Simulation summary

Compound	System	Theory	Remark	Reaction energy from the separated reactants to the adsorbed products [eV]
clean tungsten (110) surface	reaction Hf(NO3)4 → HfN4O12* (with its ring open) at a full inhibitor layer of aniline (bound by aniline → C6H6N* + ½ H2; 2.7 per nm²), less one molecule per cell,, simulation cell cross-section 1.48 nm²	r2SCAN+rVV10	not checked against measurements; other bonds change too	-9.59